{"compound": "hexagonal La2O3(0001) + 5.8 HBr/nm² (adsorbed on the bare surface)", "system": "reaction HBr(g) → HBr(surface, split or whole), 1.20 nm² supercell", "method": "rev-vdW-DF2//r²SCAN+rVV10", "remark": "not checked against measurements; a rebuilt layer, which a real surface needn't reach", "mean energy of reaction for building up this coverage from zero [eV]": -1.99, "mean energy change of the reaction on going from 3.3 nm⁻² to this coverage [eV]": -1.76}
{"compound": "pristine MgO (100) facet", "system": "C atom (bonded to O and 2 C) of intact adsorbed hexafluoroacetylacetone (enol), at a coverage of 0.71/nm²", "method": "r²SCAN ΔSCF on r²SCAN+rVV10 geometries", "remark": "not checked against measurements; at best metastable, as a reacted form is lower; a bond of the surface opens", "initial-state part of the C 1s shift (relative to C bonded to O and 2 C in gaseous Hhfac, 1.31, 1.36 and 1.52 Å from its heavy neighbours) [eV]": -2.15}
{"compound": "zinc-blende AlAs", "space_group": "F-43m", "system": "silicon–hydrogen defect pair (Si_{Al}–H_{i}), charge 0, C3v symmetry, atom: the defect's Si, with 1 H and 4 As as neighbours", "method": "r²SCAN", "on-site IFC along the stiffest principal axis (rest of the lattice fixed) [eV/Å²]": 14.2, "intermediate principal value of the onsite force-constant tensor Φ_ii (all other atoms clamped) [eV/Å²]": 14.2, "on-site force constant along the softest direction (all other atoms fixed) [eV/Å²]": 12.5}
{"compound": "Ni_1 on monolayer MoTe2", "method": "r²SCAN+rVV10", "remark": "this method missed its lab check on metal adatoms; the adatom is metastable, as it's lower once it enters or rearranges the surface", "E_ad, free-atom reference (negative for exothermic adsorption) [eV]": -2.930}
{"compound": "intermediate of the gas-phase protolysis WH2Cp2 + PH3 → WH2(PH2)Cp + CpH", "system": "2S+1 = 1, sole reacting bonds present: W–C (reactant side), W–P (product side)", "method": "ωB97M-V//ωB97X-D3(BJ)", "remark": "not checked against measurements", "relative enthalpy ΔH at 298 K (isolated reactants taken as zero) [kJ/mol]": 149.2}
{"compound": "amorphous InGaZnO_x (In/Ga/Zn molar ratio 1/2/1)", "system": "O vacancy with one H 3.7 Å away (charge 0; as H on metal; the missing O was bonded to 1 In and 2 Ga; the metals nearest to the vacant site are In at 1.7 Å, Ga at 1.8 Å, In at 2.7 Å, Ga at 2.8 Å and Ga at 3.2 Å)", "method": "r²SCAN", "remark": "not checked against measurements; a learned potential made the glass; it may ionize in a larger cell; this form is never the stable one in HSE06", "overall ESR hyperfine broadening from In, Ga and H nuclei (standard deviation σ) [mT]": 226.6, "rms width of the whole ESR spectrum from In, Ga and H hyperfine coupling with the dominant nucleus omitted [mT]": 45.0, "fractional spin participation ratio in a supercell of approximately 170 atoms": 0.061}
{"compound": "non-crystalline In-Zn oxide of metal composition In:Zn = 1:5", "system": "O atom (neighbours Zn at 1.95 Å (which has 5 O), Zn at 1.99 Å (4 O), Zn at 2.02 Å (4 O), In at 2.08 Å (4 O); 2.54 Å from the defect) at interstitial H (charge -1; as H on metal; nearest metals Zn at 1.7 Å, In at 1.9 Å, In at 2.8 Å, Zn at 2.8 Å and Zn at 2.9 Å)", "method": "r²SCAN", "remark": "not checked against measurements; a learned potential made the glass; usually not the lowest form at this charge; without the cell's charged background, about 0.2 eV higher per unit of positive charge; with the core hole its sign may differ", "ΔE_B(O 1s, initial state) with respect to the pristine-film O average [eV]": -0.36, "O 1s binding energy shift in the initial-state approximation, relative to the same atom without the defect [eV]": -0.42}
{"compound": "reaction Ir(C2H4)2(Cp)* → Ir(C2H4)(Cp)* + C2H4* on Ir(111) precovered with 1.2 (Cp) per nm²", "system": "supercell area of 1.61 nm²", "method": "harmonic transition-state theory on optB88-vdW//rev-vdW-DF2", "remark": "the same calculation in rev-vdW-DF2 missed its lab check on clean surfaces' barriers; no saddle was found on the path; may be too fast, as any rise to the separated fragments isn't counted", "lg(k_fwd/s⁻¹) at 200 °C": -0.2, "lg(k_fwd/s⁻¹) at 300 °C": 2.7, "lg(k_fwd/s⁻¹) at 400 °C": 4.7, "common logarithm of the reaction probability per surface collision from the gas phase at 300 °C, layer blocking not included": -6.1}
{"compound": "HfSi2", "space_group": "Cmcm", "system": "substrate-free layer, 1.82 nm thick, parallel to the (001) plane, at 300 K, for charge transport in the [100] direction in a slab of 10 atomic planes", "method": "PBEsol on rescaled r²SCAN geometries", "remark": "not checked against measurements", "Sharvin conductance per width G_Sh/W at a Fermi-level offset of -0.2 eV [G₀/nm]": 8.02, "Sharvin conductance per width G_Sh/W at a Fermi-level offset of -0.1 eV [G₀/nm]": 7.49, "Sharvin conductance per width G_Sh/W at a Fermi-level offset of +0.1 eV [G₀/nm]": 5.14, "Sharvin conductance per width G_Sh/W at a Fermi-level offset of +0.2 eV [G₀/nm]": 4.03}
{"compound": "hydroxylated m-HfO2(-111) with 2.3 terminal and 2.3 bridging OH groups per nm²", "system": "band of the O-H stretch of OH bonded to Hf (one mode per cell) at the reacting site before the step OH* + EtSH → SEt* + H2O, 1.3 nm² surface cell", "method": "GGA-PBEsol", "remark": "not checked against measurements", "I_IR per cell (E ⊥ surface) [km/mol]": 10}
{"compound": "HCOOH* dissociating to COOH* + H* on Ru(0001) at 3.1 Me-amd/nm²", "system": "1.59 nm² cell, Me-amd: N,N'-dimethylacetamidinate", "method": "r²SCAN+rVV10//rev-vdW-DF2", "remark": "not checked against measurements", "ΔE_rxn (species adsorbed separately) [eV]": -1.12}
{"compound": "Ta", "space_group": "P4_2/mnm", "system": "diffusion of interstitial sulfur, direction of minimum diffusivity, lying in the (001) plane", "method": "RPBE + harmonic transition-state theory on rescaled r²SCAN geometries and vibrations", "remark": "not checked against measurements", "log₁₀[D(100 °C)/(m² s⁻¹)]": -20.1, "log₁₀[D(400 °C)/(m² s⁻¹)]": -13.7, "log₁₀[D(800 °C)/(m² s⁻¹)]": -10.8, "activation energy for diffusion from the Arrhenius slope at 400 °C [eV]": 1.06, "log10 of the diffusion pre-exponential factor D_0 (m²/s) at 400 °C": -5.8}